DFT results

DFT-r2SCAN predicts that the francium palladium hydride Fr₂PdH₄ (space group I4/mmm) has a shear modulus (Hill average) of 4.57 GPa, a Young's modulus (Hill average) of 12.17 GPa, an elastic constant C11 of 14.61 GPa, an elastic constant C12 of 9.36 GPa and an elastic constant C13 of 9.37 GPa. PET-OMat-S (machine-learned potential) predicts that the Co-Ga compound Co₅Ga₆ (space group Immm) ([100] axis strained uniaxially by -2%) has an energy relative to the unstrained cell of 3.210 meV/atom and a uniaxial stress, positive in tension of -4.039 GPa. DFT-PBEsol predicts that the Ag-Ni-Sn compound AgNi₂Sn₄ (space group R3̄m) has a volume of 19.4 Å³/atom. MACE-MPA-0 (machine-learned potential) predicts that wolframite-type GaNbO₄ has a formation energy of -2.42 eV/atom. r2SCAN+D3(BJ) gives the lithium gallium nitride Li₃GaN₂ (space group Ia3̄) a hole mass (harmonic mean over directions) of 0.716 m_e. rMS-RPBEl predicts that the Re-Co compound Re₃Co (space group P6₃/mmc) (remark: doubtful: it includes the strain energy of another functional's geometry) has a formation energy of -0.05 eV/atom. DFT-r2SCAN predicts that the barium iron tin oxide Ba₃FeSn₂O₉ (space group P3̄m1) (P = 2.5 GPa) has a volume of 13.3 Å³/atom. SevenNet-l3i5 (machine-learned potential) gives the Zr-Mo compound Zr₃Mo₅ (space group Im3̄m) a formation energy of 0.00 eV/atom. DFT-PBEsol predicts that the Ba-Pt-Au compound Ba₄PtAu (space group C2/m) has a bulk modulus of 14 GPa. PET-OMAD-S (machine-learned potential) gives the yttrium scandium indium nitride YSc₃In₂N₆ (space group Amm2) a bulk modulus of 180 GPa. rev-vdW-DF2 gives CCl₂F₂ (space group Fdd2) (remark: doubtful) a hole mass (harmonic mean over directions) of 7.787 m_e. PET-OMat-S (machine-learned potential) gives Mo2Au (space group I4/mmm) a formation energy of 0.24 eV/atom.